DFT results

| Formula | Space group | Functional | Result |
|---|---|---|---|
| CoIn<sub>5</sub>Ti | No. 123 | r2SCAN | minimum Co–In interatomic distance 2.68 Å; d<sub>NN</sub>(In–In) 2.93 Å; minimum Ti–In interatomic distance 3.06 Å |
| BaCaSe<sub>3</sub>Zn | No. 63 | r2SCAN+rVV10 | electron effective mass 0.44 mₑ |
| Zr4Al11Ge | Pmmm | r2SCAN | Im ε<sub>inter</sub> at ħω = 3 eV 20; Im ε<sub>inter</sub> at ħω = 5 eV 13 |
| Ni<sub>2</sub>SnY | No. 194 | r2SCAN | V<sub>zz</sub> at the Sn nucleus 16.5 ×10²¹ V/m²; tin electric field gradient (EFG) asymmetry parameter 0.00 |
| ZrPd8Al2 | C2/m | r2SCAN | Im ε<sub>inter</sub> at ħω = 0.5 eV 91; Im ε<sub>inter</sub> at ħω = 0.75 eV 52; Im ε<sub>inter</sub> at ħω = 1 eV 37; Im ε<sub>inter</sub> at ħω = 1.25 eV 27; Im ε<sub>inter</sub> at ħω = 1.5 eV 22; Im ε<sub>inter</sub> at ħω = 2 eV 21 |
| F<sub>5</sub>NbORb<sub>2</sub> | No. 107 | r2SCAN | 2p orbital population per F atom (occupied states) 5.6; DOS-weighted average of E − E<sub>VBM</sub> over occupied F 2p states -2.15 eV |
| Au<sub>5</sub>Ca<sub>6</sub>P | No. 65 | r2SCAN | width of the hyperbolic region 0.00 eV; average interband ε₂ between 800 and 2500 nm 26 |
| CO<sub>4</sub>Ti<sub>8</sub> | No. 115 | r2SCAN | density of states at the Fermi level 0.71 per eV per atom |
| GaNb<sub>2</sub>Rh<sub>2</sub>Sb | No. 122 | r2SCAN | E<sub>hull</sub> 3 meV atom⁻¹; energy of cohesion 5.47 eV per atom; calculated density 8.68 g/cm³; formation energy with SOC -0.614 eV per atom |
| AlCu<sub>4</sub>Zn<sub>5</sub> | No. 12 | r2SCAN | volume-normalized absorption cross section of a small nanosphere in water (400–700 nm) 17 μm²/μm³; volume-normalized absorption cross section of a small nanosphere in water (700–1350 nm) 2.5 μm²/μm³ |
| As<sub>4</sub>HfMgSc<sub>2</sub> | No. 10 | r2SCAN | cell volume per atom 20.4 Å^3/atom |
| CoNbO<sub>7</sub>Sr<sub>3</sub> | No. 41 | r2SCAN+U | m<sub>e</sub>* along a 0.34 mₑ; effective mass of electrons along the crystallographic b axis 0.34 mₑ |